First-principles data

[r2SCAN + spin-orbit coupling] ε-HfH2 (I4/mmm) (remark: The undoped crystal's own electrons and holes change the coefficient by 10 μV/K or more up to 10²¹ per cm³ at 300 K, up to 10²¹ at 600 K and up to 10²¹ at 900 K, and the second set's often at heavier doping and lower temperature too. Those values, of which some even have their sign reversed, hang on the overlap, and on giving electrons and holes the same relaxation time. r2SCAN can close a real gap. HSE06 gives these bands no gap): thermopower S (undoped, a direction, 300 K) = -4 uV/K, thermopower S (undoped, a direction, 600 K) = -10 uV/K, thermopower S (undoped, a direction, 900 K) = -16 uV/K, Sc (undoped, 300 K) = -5 uV/K, Sc (undoped, 600 K) = -12 uV/K, Sc (undoped, 900 K) = -20 uV/K
[r2SCAN + spin-orbit coupling] ordered PbZr0.75Ti0.25O3 (Pm), n-type carriers: (PF/τ)_max (300 K) = 11 ×10¹⁰ W/(m K² s), (PF/τ)_max (600 K) = 25 ×10¹⁰ W/(m K² s), (PF/τ)_max (900 K) = 32 ×10¹⁰ W/(m K² s)
[r2SCAN+rVV10 and HSE06] MnCaBaSe3 (Cmcm): static k value = 11
[GGA-PBEsol] cubic Laves phase Fe2Gd: minority-spin electron-phonon coupling constant λ = 0.32, transport e-ph coupling strength of minority-spin electrons = 0.32
[HSE] SnHPO4 (P2_1/c): optical permittivity ε_opt = 3.28, refraction index = 1.81, birefringence δ = 0.059, normal-incidence reflectance below the band gap = 0.083, electronic polarizability αe = 9.05 Å³ per formula unit
[r²SCAN] AgYBaF6 (P-31c): optical permittivity ε_opt = 2.19, refraction index = 1.48, birefringence δ = 0.034, normal-incidence reflectance below the band gap = 0.037, electronic polarizability αe = 11.8 Å³ per formula unit, highest LO frequency of the IR-active modes = 459 1/cm
[r2SCAN+U] WMn3O6 (R-3): vibrational free energy at 50 K = 60 meV/atom, vibrational free energy at 100 K = 58 meV/atom, vibrational free energy at 200 K = 47 meV/atom, vibrational free energy at 298 K = 28 meV/atom, vibrational free energy at 600 K = -66 meV/atom, vibrational free energy at 1000 K = -248 meV/atom
[r2SCAN+U] LaCrIrO6 (P-31c), at 600 K: 50% quantile of the κL-weighted phonon frequency distribution = 63 1/cm, 90% quantile of the κL-weighted phonon frequency distribution = 260 1/cm